DFT results

1. amorphous In-Zn mixed oxide with a molar In-to-Zn ratio of 1:5, Zn atom (bonded to 4 O; 2.89 Å from the defect) at two interstitial H from a split H2 (charge 0; as one H on metal and a hydroxyl; the metals nearest to either H are Zn at 1.7 Å, Zn at 1.7 Å, Zn at 2.3 Å, Zn at 2.4 Å and Zn at 2.6 Å): HSE06 on r2SCAN geometries (remark: such values missed their lab check; a learned potential made the glass) ⁶⁷Zn quadrupolar coupling constant C_Q 16.9 MHz
2. amorphous In-Zn mixed oxide with a molar In-to-Zn ratio of 1:2, Zn atom (bonded to 4 O at 1.90 to 2.05 Å), pristine, quenched model 6: r2SCAN meta-GGA (remark: such values missed their lab check; a learned potential made the glass) ⁶⁷Zn quadrupolar coupling constant C_Q -20.0 MHz, quadrupole asymmetry parameter η 0.39
3. amorphous InGaZnO_x (In/Ga/Zn molar ratio 3/1/1), Zn atom (bonded to 4 O; 3.46 Å from the defect) at an O vacancy (charge 0; the missing O was bonded to 2 In and 1 Ga; nearest metals In at 1.6 Å, Ga at 1.7 Å, In at 2.2 Å, In at 3.1 Å and Zn at 3.5 Å): r2SCAN meta-GGA (remark: such values missed their lab check; a learned potential made the glass) ⁶⁷Zn quadrupolar coupling constant C_Q 22.8 MHz, quadrupole asymmetry parameter η 0.62
4. amorphous Ga-Zn mixed oxide with a molar Ga-to-Zn ratio of 1:2, Zn atom (bonded to 4 O; 3.18 Å from the defect) at an O vacancy holding one H (charge -1; as H on metal; the missing O was bonded to 1 Ga and 3 Zn; nearest metals Ga at 1.8 Å, Zn at 2.1 Å, Zn at 2.2 Å, Zn at 2.8 Å and Zn at 3.2 Å): r2SCAN meta-GGA (remark: such values missed their lab check; a learned potential made the glass; metals trap two of the electrons, and in HSE06 such forms are almost never as stable as charge +1) ⁶⁷Zn quadrupolar coupling constant C_Q -19.2 MHz, quadrupole asymmetry parameter η 0.71
5. amorphous Ga-Zn mixed oxide with a molar Ga-to-Zn ratio of 2:1, Zn atom (bonded to 4 O; 3.49 Å from the defect) at an O vacancy (charge 0; the missing O was bonded to 2 Ga and 1 Zn; nearest metals Ga at 1.5 Å, Ga at 1.5 Å, Zn at 2.3 Å, Ga at 2.9 Å and Ga at 3.3 Å): HSE06 on r2SCAN geometries (remark: such values missed their lab check; a learned potential made the glass) ⁶⁷Zn quadrupolar coupling constant C_Q -20.2 MHz
6. amorphous In-Zn oxide (In:Zn = 2:1), Zn atom (bonded to 4 O; 3.01 Å from the defect) at interstitial H (charge -1; as H on metal; nearest metals Zn at 1.6 Å, Zn at 2.2 Å, Zn at 2.7 Å, In at 2.8 Å and Zn at 3.0 Å): r2SCAN meta-GGA (remark: such values missed their lab check; a learned potential made the glass; usually not the lowest form at this charge; includes a lasting rearrangement of the glass) ⁶⁷Zn quadrupolar coupling constant C_Q 16.2 MHz, quadrupole asymmetry parameter η 0.27
7. amorphous Ga-Zn oxide (Ga:Zn = 1:1), Zn atom (bonded to 4 O at 1.90 to 2.10 Å), defect-free, quenched sample 8: r2SCAN meta-GGA (remark: such values missed their lab check; a learned potential made the glass) ⁶⁷Zn quadrupolar coupling constant C_Q 23.0 MHz, quadrupole asymmetry parameter η 0.46
8. amorphous Ga-Zn mixed oxide with a molar Ga-to-Zn ratio of 1:5, Zn atom (bonded to 4 O; 3.82 Å from the defect) at an O vacancy holding one H (charge +1; as H on metal; the missing O was bonded to 1 Ga and 2 Zn; nearest metals Ga at 1.7 Å, Zn at 1.9 Å, Zn at 2.1 Å, Ga at 3.2 Å and Zn at 3.2 Å): r2SCAN meta-GGA (remark: such values missed their lab check; a learned potential made the glass; the sign means little, as η is near 1) ⁶⁷Zn quadrupolar coupling constant C_Q 24.9 MHz, quadrupole asymmetry parameter η 0.93